compound; case; functional; remark; most negative segregation energy among the sites, from the most stable site in bulk Al (negative = attractive) [eV]
Mg in the core of the Σ13 (510)[001] STGB in FCC Al; number of solute atoms per unit GB area = 0.82 nm⁻²; RPBE; the same calculation in r2SCAN missed its lab check; -0.53